DFT results

Q: What does optB88-vdW//rev-vdW-DF2 give for NH$_2$ adsorbed on Ru(0001) precovered with 1.3 cod per nm² (1.59 nm² cell, cod: 1,5-cyclooctadiene) (remark: the same calculation in rev-vdW-DF2 missed its lab check on clean surfaces; the clean surface's cell may differ in width)?
A: The adsorption energy penalty vs. the clean surface (positive = weaker binding) is 0.13 eV.

Q: What does optB88-vdW//rev-vdW-DF2 give for Mo((CH3)3CN)2(N(CH3)2)2 adsorbed on Mo(321) precovered with 1.8 (CH3)3CN per nm² (lateral cell area: 1.67 nm²) (remark: the same calculation in rev-vdW-DF2 missed its lab check on clean surfaces; it may split as it lands; an adsorbed state may be short-lived)?
A: The adsorption energy penalty vs. the clean surface (positive = weaker binding) is 0.74 eV.

Task: estimate the RPBE//rev-vdW-DF2 result for IrCp(CO)2 adsorbed on Ir(211) precovered with 7.7 O per nm² (lateral cell area: 1.82 nm²) (remark: the same calculation in rev-vdW-DF2 missed its lab check on clean surfaces; an adsorbed state may be short-lived; an adsorbate's ring lies on the surface, and has nearly left its metal; a pose with a barely broken bond is lower; it may split as it lands).
Answer: adsorption energy penalty vs. the clean surface (positive = weaker binding) 3.41 eV

Q: What does r²SCAN+rVV10//rev-vdW-DF2 give for MoCl5 adsorbed on Si-terminated tetragonal MoSi2(112) precovered with 6.5 Cl per nm² (1.24 nm² cell) (remark: the same calculation in rev-vdW-DF2 missed its lab check on clean surfaces; the surface itself rearranges; the layer rearranges into a higher form than its reference, and a lower one may exist; an adsorbed state may be short-lived; may include a further rebuilding of the surface; it binds differently on the clean surface)?
A: The adsorption energy penalty vs. the clean surface (positive = weaker binding) is 2.14 eV.

Q: What does optB88-vdW//rev-vdW-DF2 give for SiH$_3$SiH$_2$ adsorbed on the Ru/Si-terminated (110) facet of RuSi with CsCl-type structure at an Si precoverage of 8.2 per nm² (lateral cell area: 0.97 nm²) (remark: the same calculation in rev-vdW-DF2 missed its lab check on clean surfaces; the surface itself rearranges; an adsorbed state may be short-lived; a bond is so stretched that an adsorbate may be little more than its pieces; the clean surface was searched harder than the layer)?
A: The adsorption energy penalty vs. the clean surface (positive = weaker binding) is 1.29 eV.

Q: What does rev-vdW-DF2 give for MoBr$_4$ adsorbed on silicon-terminated Mo$_3$Si(110) after deposition of 8.9 at./nm² of silicon (lateral cell area: 1.35 nm²) (remark: this method missed its lab check on clean surfaces; an adsorbed state may be short-lived; it may split as it lands)?
A: The adsorption energy penalty vs. the clean surface (positive = weaker binding) is 0.98 eV.

Q: What does RPBE//rev-vdW-DF2 give for H$_2$ adsorbed on Rh(111) with a precoverage of 4.0 CHC nm⁻² (lateral cell area: 1.01 nm²) (remark: the same calculation in rev-vdW-DF2 missed its lab check on clean surfaces; the surface itself rearranges; an adsorbed state may be short-lived; it may split as it lands)?
A: The adsorption energy penalty vs. the clean surface (positive = weaker binding) is 0.20 eV.

Q: What does rev-vdW-DF2 give for Sc(Me-amd)3 adsorbed on Al/Sc-terminated Al3Sc(111) precovered with 6.9 CH3 per nm² (2.03 nm² cell, Me-amd: N,N'-dimethylacetamidinate) (remark: this method missed its lab check on clean surfaces; it binds differently on the clean surface)?
A: The adsorption energy penalty vs. the clean surface (positive = weaker binding) is 1.74 eV.